Sn2ZrF8 in C2/m, Au substituting for Sn, 1 in 6 | PBEsol (remark: doubtful: it includes the strain energy of another functional's geometry) | substitution energy 5.36 eV
Y4Rh3Pd in P4/mmm, Ir substituting for Rh (site 3 of 3), 1 in 12 | MACE-MPA-0 (machine-learned potential) | substitution energy -0.01 eV